Al2FeLaO6 [Fm-3m] was studied in RPBE (remark: not the ground state), where its energy of formation equals -2.2 eV/atom.

Within GGA-PBEsol, L12 MnZn3 [Pm-3m] (spins ferromagnetic) (remark: doubtful: it includes the strain energy of another functional's geometry) is found to have an energy of formation of 0.0 eV/atom.

CrGa4 [C2/m] was studied in GGA-PBEsol (remark: doubtful: it includes the strain energy of another functional's geometry), where its energy of formation equals 0.1 eV/atom.

Within GGA-PBE, Au4MgSn [F-43m] is found to have an energy of formation of -0.2 eV/atom.

Within GGA-PBEsol, ordered Si3.5Ge0.5C3 [Cm] is found to have an energy of formation of 0.5 eV/atom.

CdInGe [F-43m] was studied in PET-OMAD-S (machine-learned potential), where its energy of formation equals 0.1 eV/atom.

AsGa3P2 [Imm2] was studied in LDA, where its energy of formation equals -0.4 eV/atom.

Ge2Pt [Pnnm] was studied in GGA-PBE, where its energy of formation equals -0.3 eV/atom.

Within PET-OMat-S (machine-learned potential), FeNbTe4 [P2/m] (remark: doubtful: it includes the strain energy of another functional's geometry) is found to have an energy of formation of -0.2 eV/atom.

B6N5As [Amm2] was studied in SevenNet-0 (machine-learned potential) (remark: doubtful: it includes the strain energy of another functional's geometry), where its energy of formation equals -0.6 eV/atom.

Within LDA, MoS8SnZr2 [P3m1] (remark: doubtful: it includes the strain energy of another functional's geometry) is found to have an energy of formation of -1.1 eV/atom.

ordered Si0.5Ge0.5 [P63/mmc] was studied in WC, where its energy of formation equals 0.3 eV/atom.

GaNO4 [P3121] was studied in WC (remark: doubtful: it includes the strain energy of another functional's geometry), where its energy of formation equals -0.6 eV/atom.

ordered IrGe0.25Si0.75 [Pm] was studied in AM05 (remark: doubtful: it includes the strain energy of another functional's geometry), where its energy of formation equals -0.6 eV/atom.

FeMnNi3Pd3 [P2/m] was studied in MACE-MPA-0 (machine-learned potential), where its energy of formation equals -0.1 eV/atom.

Within GGA-PBEsol, In2Fe2CSe [P4mm] is found to have an energy of formation of 0.0 eV/atom.

Na2FeCr3O8 [C2/m] was studied in PBE+U, where its energy of formation equals -2.0 eV/atom.

Within GGA-PBEsol, BiLi3Se3 [R3c] is found to have an energy of formation of -0.9 eV/atom.

ordered In0.25Ga0.75Sb [Pmm2] was studied in RPBE+D3 (remark: doubtful: it includes the strain energy of another functional's geometry), where its energy of formation equals -0.2 eV/atom.

GaIn2Se3 [Immm] was studied in r²SCAN, where its energy of formation equals -0.5 eV/atom.

HgSTe4 [Pmmn] was studied in GGA-PBEsol (remark: doubtful), where its energy of formation equals 0.1 eV/atom.

Bi3La [Pm-3m] was studied in GGA-PBEsol, where its energy of formation equals -0.6 eV/atom.

FeCuSi4 [R-3m] was studied in PET-OMat-S (machine-learned potential), where its energy of formation equals -0.1 eV/atom.

Within r²SCAN, As3Sc2Y [P4/mmm] is found to have an energy of formation of -1.7 eV/atom.